First-principles data

Calculations on the reaction Mo(cht)(CO)3 → C10H7MoO3* + H* (by C-H scission; Mo(cht)(CO)3 = tricarbonyl(cycloheptatriene)molybdenum) at a full inhibitor layer of butanal (bound by butanal → C4H7O* + ½ H2; 4.0 per nm²) on pristine W(110) (1.48 nm² surface unit cell) with optB88-vdW//r2SCAN+rVV10 (remark: not checked against measurements; a product has no bond to the surface, and might desorb) yield a ΔE<sub>rxn</sub> (separated reactants → adsorbed products) of -0.22 eV. Calculations on the reaction Ru(EtCp)2 → C14H17Ru* + H* (by C-H scission; Ru(EtCp)2 = bis(ethylcyclopentadienyl)ruthenium) on Co(0001), with a full layer of H in fcc hollows (0.84 nm² cell, gas at 10 Pa) with transition-state theory on r2SCAN+rVV10 (remark: this method missed its lab check on sticking probabilities; another reaction may be faster; crowded by its periodic images) yield an Arrhenius E<sub>a</sub> of the reaction from the adsorbed state at 250 °C of 1.85 eV, a lg(A/s⁻¹) for the forward reaction of the adsorbed reactant, T = 250 °C of 12.6, a log10(k/s⁻¹) from the adsorbed state at 250 °C of -5.2, a common logarithm of the rate coefficient for the reverse process (per second) at 250 °C of 13.0 and a log10 of the probability of reaction per gas-surface collision at 250 °C of -14.1. With transition-state theory on ωB97M-V//r2SCAN+rVV10, we obtain for the reaction [C4H9S]* + Hf(NMe2)4 → NMe2* + [C4H9S]Hf(NMe2)3 (Hf(NMe2)4 = tetrakis(dimethylamido)hafnium) at a full inhibitor layer of butanethiol (bound by BuSH → C4H9S* + H*; 0.8 per nm²) on bare amorphous HfO<sub>2</sub> substrate (at a gas pressure of 10 Pa, in a 1.19 nm² simulation cell) (remark: not checked against measurements; in the adsorbed product the ligand only bridges to the surface; no saddle was found; one patch of a glass that a learned potential made; the products lie above the transition state; with estimated vibrations) a log10 of the net rate per site in s⁻¹ at 150 °C, ignoring competing reactions of -21.8, a log10 of the net rate per site in s⁻¹ at 250 °C, ignoring competing reactions of -13.4 and a log10 of the net rate per site in s⁻¹ at 350 °C, ignoring competing reactions of -7.7. Calculations on a full inhibitor layer of butanethiol (bound by BuSH + OH* → C4H9S* + H2O) on GaN(0001) with 3/4 ML OH and 1/4 ML H<sub>2</sub>O on the top-layer Ga atoms (supercell area 1.05 nm², surface density 2.9 molecules per nm²) with r2SCAN+rVV10 (remark: another form might fill its gaps; the slab has a lower form; this layer may not form) yield a diameter of the largest gap after removing the most weakly bound molecule of 5.8 Å, a fractional surface coverage by the molecules' van der Waals spheres of 0.63, a largest gap diameter of 5.4 Å and an average layer height above the surface, taken at the molecules' uppermost atoms of 5.8 Å. With r2SCAN+rVV10, we obtain for (1,3-cyclohexadiene)(p-cymene)ruthenium adsorbed on a full inhibitor layer of acetylacetone (enol) (bound by Hacac → C5H7O2* + ½ H2; 3.4 per nm²), less one molecule per cell, on bare (100) face of TiN (1.78 nm² surface unit cell) (remark: not checked against measurements; its electronic state is in doubt) an energy of molecular adsorption, with negative values meaning bound of -0.64 eV. With r2SCAN+rVV10, we obtain for the reaction MoOCl3* + H2 → MoHOCl2* + HCl on amorphous Ta<sub>2</sub>O<sub>5</sub> surface of 4.7 OH/nm² carrying the O-MoOCl<sub>3</sub>* product of the MoOCl<sub>4</sub> step O-H* + MoOCl<sub>4</sub> → O-MoOCl<sub>3</sub>* + HCl (1.27 nm² surface unit cell) (remark: not checked against measurements; one patch of a glass that a learned potential made; the precursor's own reaction is doubtful; the slab has a lower form) a ΔE<sub>rxn</sub> (separated reactants → adsorbed products) of 0.57 eV, a reaction energy from the separated reactants to the separated products of 1.00 eV and a desorption energy of the gaseous by-product of 0.43 eV. Calculations on the reaction O-H* + Hf(NMe2)4 → O-Hf(NMe2)3* + HNMe2 (Hf(NMe2)4 = tetrakis(dimethylamido)hafnium) at a full inhibitor layer of ethanol (bound by EtOH + OH* → C2H5O* + H2O; 5.7 per nm²), less one molecule per cell, on native cobalt oxide, modelled as wurtzite CoO(0001) with 5.7 bridging OH/nm² (1.40 nm² surface unit cell) with r2SCAN+rVV10 yield a reacting H-N distance at the transition state of 1.34 Å, a reacting Hf-O distance at the transition state of 2.13 Å, a reacting O-H distance at the transition state of 1.23 Å and a reacting Hf-N distance at the transition state of 2.29 Å. With transition-state theory on rev-vdW-DF2//r2SCAN+rVV10, we obtain for MoCl5 adsorbed on a full inhibitor layer of acetic acid (bound by AcOH + OH* → C2H3O2* + H2O; 4.1 per nm²), less one molecule per cell, on amorphous MoO<sub>3</sub> with 4.1 OH/nm² (model of the native oxide on Mo) (1.46 nm² surface unit cell) (remark: not checked against measurements; a structure isn't fully relaxed; one patch of a glass that a learned potential made; the reference layer relaxed to a lower form; with estimated vibrations) an Arrhenius E<sub>des</sub> for intact molecular desorption at 400 °C of 0.75 eV, a log10[k<sub>des</sub>,mol (s⁻¹)] at 250 °C of 10.1, a log10[k<sub>des</sub>,mol (s⁻¹)] at 400 °C of 11.7 and a log10[k<sub>des</sub>,mol (s⁻¹)] at 550 °C of 12.7. Calculations on the reaction N-H* + Ru(tmm)(CO)3 → N-Ru(CO)3(tmm·H)* (Ru(tmm)(CO)3 = tricarbonyl(trimethylenemethane)ruthenium) on NH<sub>2</sub>-terminated α-cristobalite SiO<sub>2</sub>(101) (4.9 NH<sub>2</sub>/nm²) (1.63 nm² surface unit cell) with r2SCAN+rVV10 (remark: the slab has a lower form; the surface is metastable, as it has a lower form) yield a final-state (FS) bond length of the new H–C bond of 1.09 Å and a final-state (FS) bond length of the new Ru–N bond of 2.13 Å. With RPBE//r2SCAN+rVV10, we obtain for the reaction Rh(acac)3 → Rh(acac)2* + acac* (Rh(acac)3 = tris(acetylacetonato)rhodium) on pristine Ru(0001) (1.57 nm² surface unit cell) (remark: r2SCAN+rVV10 missed its lab check on barriers; crowded by its periodic images; from a constrained structure, not a true saddle; the adsorbed molecule has a nearly broken bond) an activation energy E<sub>a</sub> referenced to the adsorbed state of 0.79 eV. With HSE06-D3(BJ)//r2SCAN+rVV10, we obtain for the reaction Ru(dmbd)(CO)3 → Ru(dmbd)(CO)2* + CO (Ru(dmbd)(CO)3 = tricarbonyl(2,3-dimethylbutadiene)ruthenium) on H/Si(110) (1 H on each first-layer Si) (1.25 nm² surface unit cell) (remark: r2SCAN+rVV10 missed its lab check on barriers) an activation energy E<sub>a</sub> referenced to the adsorbed state of 1.60 eV and a transition-state energy relative to the separated reactants of 1.05 eV. Calculations on the reaction Ru(dmpd)* + H2 → RuH(dmpd)* + H* (with that H on an atom that held the fragment) on β-Si3N4(0001) with 6.0 OH and 6.0 NH per nm², carrying the product of O-H* + Ru(dmpd)2 → O-Ru(dmpd)* + Hdmpd (1.50 nm² surface unit cell) with r2SCAN+rVV10 (remark: the precursor's own reaction is doubtful; the slab has a lower form) yield a final-state (FS) bond length of the new H–O bond of 0.99 Å and a final-state (FS) bond length of the new Ru–H bond of 1.66 Å. Calculations on the reaction O-H* + MoCl5 → O-MoCl4* + HCl at a full inhibitor layer of FC6H4NH2 (bound by FC6H4NH2 + OH* → C6H5NF* + H2O; 3.6 per nm²) on amorphous Al<sub>2</sub>O<sub>3</sub> with 7.2 OH/nm² (1.11 nm² surface unit cell) with rev-vdW-DF2//r2SCAN+rVV10 (remark: not checked against measurements; from a constrained structure, not a true saddle; one patch of a glass that a learned potential made; the slab has a lower form) yield a transition-state energy relative to the separated reactants of 0.93 eV and a change in transition-state energy due to the inhibitor (inhibited − uninhibited, most favorable site on each) of 1.94 eV. Calculations on the reaction [C4H12NSi]* + Ru(EtCp)2 → EtCp* + [C4H12NSi]Ru(EtCp)* (Ru(EtCp)2 = bis(ethylcyclopentadienyl)ruthenium) at a full inhibitor layer of bis(dimethylamino)dimethylsilane (bound by SiMe2(NMe2)2 + H* → SiC4H12N* + C2H7N; 1.9 per nm²), less one molecule per cell, on disordered RuO<sub>2</sub> layer on Ru(0001), with 3.8 OH per nm² (a model of ruthenium's native oxide) (at a gas pressure of 10 Pa, in a 1.57 nm² simulation cell) with transition-state theory on rev-vdW-DF2//r2SCAN+rVV10 (remark: not checked against measurements; a structure isn't fully relaxed; from a constrained structure, not a true saddle; its electronic state is in doubt; one patch of a glass that a learned potential made; with estimated vibrations) yield a log10(k/s⁻¹) from the adsorbed state at 250 °C of -34.4. With transition-state theory on rev-vdW-DF2//r2SCAN+rVV10, we obtain for (1,3-cyclohexadiene)(methylcyclopentadienyl)iridium adsorbed on a full inhibitor layer of aniline (bound by aniline → C6H6N* + ½ H2; 5.4 per nm²), less one molecule per cell, on pristine Cu(111) (at a gas pressure of 10 Pa, in a 1.48 nm² simulation cell) (remark: not checked against measurements; with estimated vibrations) a log10 of the equilibrium fractional coverage by the intact molecule at 250 °C, ignoring reactions of -9.9. With RPBE//r2SCAN+rVV10, we obtain for the reaction Ru(acac)3 → C15H20O6Ru* + H* (by C-H scission, on the surface's metal atoms; Ru(acac)3 = tris(acetylacetonato)ruthenium) on uncovered cubic TaN(100) in a distorted form (1.54 nm² surface unit cell) (remark: r2SCAN+rVV10 missed its lab check on barriers; crowded by its periodic images; its electronic state is in doubt; the adsorbed molecule has a nearly broken bond; the ideal slab's distortion is peculiar to this cell) an activation energy E<sub>a</sub> referenced to the adsorbed state of 0.92 eV.